Calculated properties

Task: estimate the GGA-PBEsol result for a neutral vanadium vacancy defect (Va_V) in MgV2O6 (magnesium metavanadate) [C2/m] (27-atom cell).
Answer: total spin moment ms of the cell 2.991 Bohr magnetons and highest spin moment of any atom 0.802 Bohr magnetons

Task: estimate the GGA-PBE result for Pb2MoWO8 [I-4].
Answer: bulk modulus B0 67 GPa

Task: estimate the GGA-PBEsol result for CdZnSSe [P3m1].
Answer: ΔHf -0.66 eV per atom

Task: estimate the GGA-PBEsol result for the CdPbO2 (010) surface [P2_1/m] (8.0 Å film).
Answer: specific surface energy 0.45 J/m²

Q: What does GGA-PBEsol give for a neutral In vacancy defect (VIn) in a sheet of InTe (indium monotelluride) (36-atom cell) (remark: doubtful)?
A: The total spin moment ms of the cell is 0.314 Bohr magnetons and the highest spin moment of any atom is 0.007 Bohr magnetons.

Q: What does GGA-PBE give for Sn at the In position (SnIn) in CuPt-ordered InGaSb2 (1 in 7) (remark: doubtful)?
A: The substitutional energy is 0.25 eV.

Task: estimate the GGA-PBEsol result for AgGa4 [Ccce] (remark: doubtful).
Answer: cell parameter along the b axis 11.96 Å

Q: What does optB88-vdW give for a 2D slab of WMoS4 [Pm] (2 layers)?
A: The cleavage energy is 0.46 J/m².

Task: estimate the GGA-PBE result for the (100) surface of TiCu [Pnma] (5.2 Å film).
Answer: ⟨dNN⟩ 2.573 Å, separation of the film's two opposite outermost atomic planes 3.853 Å and shortest interatomic distance d_min 2.566 Å

Q: What does GGA-PBEsol give for neutral interstitial O (O_i) in Mg2CdZn3Te6 [P3m1] (36-atom cell)?
A: The greatest distance moved by any host atom is 0.718 Å.

Q: What does GGA-PBEsol give for the (001) surface of C54 TiSi2 [Fddd] (10.6 Å film)?
A: The electron work function is 3.79 eV.
Experimentally, TiSi2 (Fddd) has a work function of 4 eV (approximate mid-value of reported values).

Task: estimate the r2SCAN+D3(BJ) result for a 2D slab of NbWS3Se [Cm] (2 layers) (remark: doubtful).
Answer: electron work function 5.84 eV

Task: estimate the PET-OMAD-S (machine-learned potential) result for a neutral Si vacancy defect (VSi) (site 1 of 3) in TaSi3C4 [Cm] (24-atom cell, from the pure elements).
Answer: E_form 2.36 eV

Task: estimate the GGA-PBE result for InGa2P2As [Imm2].
Answer: bulk modulus B0 65 GPa

Q: What does PBE+D3(BJ) give for BiSbI6 [R3]?
A: The average electronic part of the relative permittivity is 7.177, the directionally averaged long-wavelength refractive index is 2.679 and the signed birefringence (nε − nω) is -0.294.

Task: estimate the GGA-PBE result for the (100) surface of Ga2Te5 [I4/m] (11.8 Å film).
Answer: specific surface energy 0.20 J/m²

Task: estimate the PET-MAD-S 1.6+D3(BJ) (machine-learned potential) result for alpha-MgCl2 [R-3m].
Answer: ΔHf -2.23 eV per atom
In experiments on it, the formation enthalpy is -641.3 kJ/mol (hexagonal, 298 K).

Q: What does r²SCAN give for a neutral Al vacancy (4-fold site) in RuCuAl4 [R-3m] (24-atom cell)?
A: The average nearest-neighbor outward relaxation at the defect site is -0.051 Å and the greatest distance moved by any host atom is 0.155 Å.

Q: What does PW91 give for the (110) surface of RuIrNiCu [Pmm2] (8.7 Å film) (remark: doubtful: it includes the strain energy of another functional's geometry)?
A: The specific surface energy is 2.02 J/m².

Task: estimate the LDA result for the cubic YSn3 (111) surface (8.0 Å film).
Answer: specific surface energy 0.59 J/m²

Task: estimate the r2SCAN+rVV10 result for Fe at the Si position (FeSi) (site 6 of 7) in SnSi7C6Ge2 [Pm] (14.3% Fe) (remark: doubtful: the cells may differ in a second way, such as a distortion that only some of them made, so their differences needn't come from the stated change).
Answer: total spin moment ms of the cell 2.475 Bohr magnetons and highest spin moment of any atom 2.206 Bohr magnetons

Task: estimate the WC result for a (110)-oriented surface of AlN (aluminum nitride) [F-43m] (7.7 Å film).
Answer: E_vac − E_CBM 3.23 eV
When AlN (phase not stated) is measured, the electron affinity is 1.9 eV (clean surface, approximate).

Q: What does GGA-PBE give for vanadium at the Hf position in a sheet of HfNCl (hafnium nitride chloride) (1 in 8) (remark: doubtful)?
A: The electron work function is 5.40 eV.

Task: estimate the vdW-DF-cx result for a neutral Sb vacancy defect (VSb) (site 3 of 3) in GeBiSb3Te7 [P3m1] (36-atom cell, from the pure elements) (remark: doubtful: it includes the strain energy of another functional's geometry).
Answer: E_form 1.68 eV

Q: What does r²SCAN give for Sc3CuAu2Si3 [Amm2] (remark: doubtful: it includes the strain energy of another functional's geometry)?
A: The mixing energy relative to ScCuSi and ScAuSi in the P31m structure is -6.272 meV atom⁻¹.

Q: What does GGA-PBEsol give for the CoCu (11-20) surface [P-6m2] (9.9 Å film)?
A: The specific surface energy is 2.30 J/m².

Task: estimate the r²SCAN result for Al at the Si position (AlSi) in Mg2SiO4 (magnesium orthosilicate) [Fd-3m] (1 in 8).
Answer: computed width of the largest electronic gap close to EF 5.929 eV and computed HOMO-LUMO gap 0.000 eV
Experiment gives undoped Mg2SiO4 (forsterite, Pnma) a band gap of 8.8 eV (298 K, approximate value).

Q: What does HSE06@PBE give for the (010) surface of alpha-SnS [Pnma] (8.0 Å film)?
A: The computed energy band gap is 1.57 eV.
Experimentally, bulk SnS (Pnma) has a band gap of 1.09 eV.

Q: What does PBE+U give for a (001)-oriented surface of vanadium dioxide(R) (4.3 Å film) (remark: doubtful)?
A: The ionization energy is 5.68 eV.

Task: estimate the GGA-PBEsol result for BaSrHf2O6 [I-42m].
Answer: ΔHf -3.47 eV per atom

Task: estimate the r²SCAN result for a (10-10)-oriented surface of HfN (hafnium nitride) [P6_3/mmc] (10.9 Å film).
Answer: electron work function 3.96 eV
When HfN (Fm-3m) is measured, the work function is 3.7 eV.

Task: estimate the r²SCAN result for TaWO4 [Pmmm].
Answer: computed energy band gap 0.00 eV